Simulation summary

BaZn2GaAl (I-4m2, No. 119) | r²SCAN | bare conduction-electron plasma energy Ep: 5.52 eV | smallest eigenvalue of the unscreened plasma frequency tensor: 4.35 eV | lowest plasmon energy: 11.21 eV | quasi-static Q_LSPR (−ε1/ε2) at 633 nm: 0.29 | solar-weighted absorptance of an optically thick sample: 38 % | visible light transmission (VLT) through a 10 nm film: 25 %
La3CoAg (C2/m, No. 12) | r²SCAN | Re εr at 633 nm wavelength: -5.6 | imaginary part of the dielectric function at 633 nm: 21